DFT results

With G₀W₀@r2SCAN, before the exciton, we obtain for Al5In4Be4LiSi6N20 (space group Pc, monoclinic) a calculated E_g (G0W0, no excitonic correction) of 4.98 eV.

With DFT-r2SCAN, we obtain for the Mg-Ru-In compound Mg3Ru2In5 (space group P21, monoclinic) a mass density of 5.91 g/cc, an E_hull (compound itself excluded from the hull) of 92 meV per atom, a crystal binding energy relative to isolated atoms of 3.07 eV/atom and a density of states at the Fermi energy of 0.43 per eV per atom.

Calculations on calcium iridium antimonide (CaIrSb) (space group Pnma, orthorhombic) with DFT-r2SCAN yield a formation energy of -0.75 eV/atom.

Calculations on CoSn (space group P4/nmm) with DFT-r2SCAN yield a magnetization M of 0.81 Bohr magnetons per atom.

With r2SCAN+U+rVV10, we obtain for cobalt thorium chloride (CoThCl6) (space group P21/c, monoclinic) a formation energy of -1.94 eV/atom.

Calculations on La3SrSbSe4 (space group P-1, triclinic) with DFT-r2SCAN yield a formation energy of -2.09 eV/atom.

Calculations on HgNi6O7 (space group P-3m1) with r2SCAN+U yield a formation energy of -1.11 eV/atom.

With r2SCAN+rVV10, we obtain for lanthanum scandium tin oxide (LaScSnO5) (space group Pbam, orthorhombic) a mean atomic volume of 13.6 Å³ per atom.

Calculations on bismuth iridium vanadium telluride (Bi2IrVTe6) (space group R-3m, rhombohedral) with r2SCAN+rVV10 yield a mean atomic volume of 28.7 Å³ per atom.

With DFT-r2SCAN, we obtain for CuIn2Ge2N5 (space group Pmmm) (remark: the magnetic order is undecided) a largest site-resolved magnetic moment of 0.23 μB, a magnetisation μ_0M of 0.00 T, a spin polarization ratio at the Fermi energy (absolute value) of 0.00 % and a ferromagnetic stabilization energy relative to the lowest competing magnetic order of -2 meV per magnetic atom.

With DFT-r2SCAN, we obtain for lanthanum ruthenium rhodium germanide (La2Ru2RhGe) (space group C2/m, monoclinic) a formation energy of -0.56 eV/atom.

With r2SCAN+U, we obtain for MnCuLiGeO4 (space group I-4, tetragonal) a calculated smallest valence-to-conduction band separation at the same k-point of 1.20 eV.

With DFT-r2SCAN, we obtain for the (3 1 -1) surface plane of thorium hafnium oxide (Th7Hf3O20) (space group P1, triclinic) a surface energy γ of 1.03 J/m2.

Calculations on Tc4AuCu2CaO12 (space group Immm, orthorhombic) with r2SCAN+U yield a magnetization M of 0.00 Bohr magnetons per atom.

With DFT-r2SCAN, we obtain for the (3 3 1) surface plane of Fe-V-Ga compound Fe2VGa (space group Fm-3m, cubic) an electron work function of 4.26 eV.

With DFT-r2SCAN, we obtain for the (01-11) surface plane of calcium hafnium hydride (Ca2HfH8) (space group P-3m1, trigonal) (remark: perhaps lowered by a distortion) a surface energy γ of 0.08 J/m2.